gas-phase dissociation nBuSH → CH2CH2SH + C2H5, parent molecule: 1-butanethiol; ωB97M-V//ωB97X-D3(BJ) (remark: not checked against measurements); bond dissociation energy at 0 K 3.69 eV